Computed values

| Crystal | Case | Functional | Remark | Δ_rG at 25 °C and gas partial pressures of 1 bar each [eV] | Δ_rG at 400 °C and gas partial pressures of 1 bar each [eV] | Δ_rG at 900 °C and gas partial pressures of 1 bar each [eV] |
|---|---|---|---|---|---|---|
| non-crystalline MgSiO₃ | reaction Si-O + HBr → Si-Br + H-O of one molecule with one Si-O bond, for one 1.64 Å Si–O bond chosen for a low-energy transition state, attacked Si bonded to 4 O, leaving O bonded to 1 Si and 2 Mg at 116° and 134° to that bond | r2SCAN+rVV10 | this method missed its lab check on reaction energies; a learned potential made the glass; other bonds change too; the search is unsure in glasses with a metal | 1.46 | 2.03 | 2.77 |
| hydrogenated amorphous silicon, with 10% H (modelled as H12Si108) | reaction Si-Si + HCl → Si-Cl + H-Si of one molecule with one Si-Si bond, at one 2.37 Å bond picked as typical, with the attacked Si bonded to 4 Si, and the leaving Si to 4 Si at angles of 90°, 96° and 116° to the bond | r2SCAN+rVV10 | this method missed its lab check on reaction energies; a learned potential made the glass; some cells of the glass have a lower form; the molecule splits at another bond first | 1.58 | 2.16 | 2.90 |